DFT results

When the model's 17 Ta atoms bonded to five N and one O in the electrode in a stack of amorphous HfO2 between TaN(001) electrodes with 4.8 more O per nm² is calculated with PBEsol on r²SCAN geometries (remark: atoms' shifts narrowly missed their lab check; one small model of the interface; the stack has a lower, rebuilt form), the mean Ta 4f XPS binding-energy shift (initial-state approximation, referenced to the mean line position inside the electrode) is 0.12 eV, the minimum initial-state Ta 4f core-level shift relative to the mean line inside the electrode is -0.12 eV and the highest Ta 4f binding energy shift in the initial-state approximation, relative to the average binding energy in the electrode interior is 0.47 eV.